compound  space group  method  result
NbRhB  Pnma  r²SCAN  volume per atom 12.3 Å^3/atom
orthorhombic BiSeCl  Pnma, no. 62  r²SCAN, of the electrons alone, at long wavelengths  Δn 0.509; refractive index n 2.578